DFT results

PBEsol+DMFT predicts that YScPd2 (Fm-3m) (at the lattice parameters of YScCu2) has a maximum long-time d-shell magnetic moment in the paramagnetic phase of 0.000 μB, a maximum short-time (τ = 0) d-shell moment of 0.753 μB and a quasiparticle mass enhancement 1/Z of 1.007. PBEsol+DMFT predicts that TaSc2Ru3 (P4/mmm) has a maximum long-time d-shell magnetic moment in the paramagnetic phase of 0.057 μB, a maximum short-time (τ = 0) d-shell moment of 1.461 μB and a quasiparticle mass enhancement 1/Z of 1.063.